formula  space group  method  n(0)  optical permittivity ε_opt  589 nm refractive index  birefringence in the long-wavelength limit  Δn at 589 nm  Abbe number Vd
FeInF6  P-31c  r²SCAN+U shifted to the HSE06 gap  1.53  2.35  1.55  0.016  0.017  48
Cs3ZrOF5  I4mm  r²SCAN shifted to the HSE06 gap  1.54  2.38  1.56  0.066  0.071  62